DFT results

At the r²SCAN level, Sn3BaS4 (Cmmm, orthorhombic) (lattice parameters set to BaPb3S4 values) shows a G_Hill of 24.97 GPa, a Hill Young's modulus EH of 63.14 GPa, an isotropic Poisson ratio (VRH) of 0.264, a polycrystalline longitudinal elastic wave velocity vl of 4.128 km/s and a shear sound speed (polycrystalline) of 2.337 km/s.
According to MACE-MPA-0 (machine-learned potential), CdPt2Cr (P4/mmm, tetragonal) (-2.4% axial strain in the [110] direction) has an average volume per atom of 15.9 A^3/atom.
At the LDA level, MnLaGe (Pmmn, orthorhombic) (moments alternating up-down-up-down) shows a net spin moment of 0.00 μB/atom.
At the r²SCAN level, Cu3Nb2Ti2 (P3m1, trigonal) shows an average volume per atom of 14.7 A^3/atom.
According to HSE, AlZn2NSe2 (Cmc2_1, orthorhombic) has a computed minimum direct band gap of 2.836 eV and a directionally averaged hole effective mass (harmonic mean) of 0.475 m0.
According to vdW-DF2, ZrSeTe (C2/m, monoclinic) has a computed bandgap of 0.00 eV.
At the OFR2 level, VCu2Te3Se (Cm, monoclinic) shows a computed bandgap of 0.00 eV.
According to rMS-RPBEl, AlMn3Cr2 (P4/mmm, tetragonal) (at p = 7.5 GPa) has an average volume per atom of 10.9 A^3/atom.
According to EAM (force field), AlCo3Ta2 (Cmmm, orthorhombic) has an average volume per atom of 14.0 A^3/atom.
According to r²SCAN, Ga4BAs2Sb3 (Imm2, orthorhombic) has a volumetric mass density of 5.572 g/cm^3, a mean nearest-neighbour distance of 2.383 Å, a unit cell dimension a of 4.078 Å, a b lattice parameter of 20.37 Å, a c-axis length of 5.774 Å and a B-site bond length averaged over the 4 nearest neighbours of 2.257 Å.
At the r2SCAN+rVV10 level, SnSiTe3 (P-31m) (-0.75% biaxial strain in the (0001) plane) shows a N(E) within ~0.2 eV of EF of 0.368 states/eV per atom, an energy relative to the unstrained structure of 0.814 meV/atom and an average in-plane stress (σxx + σyy)/2 (tensile > 0) of -0.574 GPa.
At the GGA-PBEsol level, 4H-germanium carbide (-1.5% axial strain in the [0001] direction) shows a computed minimum direct band gap of 2.971 eV.
According to GGA-PBEsol, CuNi2Sc3 (P-3m1, trigonal) has an enthalpy of formation of -0.42 eV per atom.
At the GGA-PBEsol level, Al4CoPt2Ag (Cmmm, orthorhombic) shows a bulk modulus K of 173 GPa.
According to SevenNet-l3i5 (machine-learned potential), SrPtNi4 (P-6m2) (remark: without LO-TO splitting) has a highest Γ-point phonon frequency of 262 cm^-1.
At the vdW-DF-C09 level, Al2Hf5C3 (R-3m, rhombohedral) shows a N(E) within ~0.2 eV of EF of 0.243 states/eV per atom.
According to r2SCAN+SOC, α-PdTi (+1% axial strain in the [001] direction) has a N(E) within ~0.2 eV of EF of 1.017 states/eV per atom and a mean Fermi velocity ⟨vF⟩ of 3.255 10⁵ m/s.
According to optB86b-vdW, Hf2TiO (Cc) (remark: doubtful: it includes the strain energy of another functional's geometry) has an enthalpy of formation of -1.47 eV per atom.
According to HSE, InFeB2O6 (R-3) (spins up-up-down) has a maximum local spin moment of 4.284 Bohr magnetons and an energy relative to the FM-initialized state of -5.187 meV per Fe atom.
According to PET-OMAD-S (machine-learned potential), BiTaSc (I4/mmm, tetragonal) has a lowest Γ-point phonon frequency excluding acoustic modes (imaginary reported as negative) of 70.60 cm^-1.
According to r²SCAN, Sr10N4SeS3 (P1, triclinic) has a shear sound speed (polycrystalline) of 2.515 km/s and a Debye temperature derived from elastic moduli of 283.6 K.
According to MACE-MPA-0 (machine-learned potential), In2ZnSc (P4/mmm, tetragonal) has an elastic constant C44 of 39.66 GPa, an isotropic Poisson ratio (VRH) of 0.270, a polycrystalline longitudinal elastic wave velocity vl of 3.954 km/s, a shear sound speed (polycrystalline) of 2.219 km/s and a Debye temperature derived from elastic moduli of 266.9 K.
At the HSE level, Ag3LaO4 (Pm-3n, cubic) (lattice parameters set to LaCu3O4 values) shows a computed bandgap of 0.00 eV.
According to GGA-PBEsol, PdLaSi2 (Cmcm, orthorhombic) has an average volume per atom of 19.1 A^3/atom.